Q: What does DFT-PBEsol give for BaLu2Se4 in Fd-3m?
A: The theoretical lowest direct band-gap energy E_dir is 2.280 eV.

Task: estimate the TASK result for CsBe4P3 in P4/mmm (at 4 GPa).
Answer: theoretical lowest direct band-gap energy E_dir 1.563 eV

Task: estimate the HSE12+SOC result for scrutinyite (O2Pb) (+0.5% axial strain in the [100] direction).
Answer: theoretical lowest direct band-gap energy E_dir 0.833 eV, E(ε) − E(0) 0.109 meV/atom and tension-positive uniaxial stress 0.510 GPa

Task: estimate the DFT (LDA) result for CuGeOP in R3m (remark: doubtful: the gap is so narrow that the bands may be crossed or inverted).
Answer: theoretical lowest direct band-gap energy E_dir 0.028 eV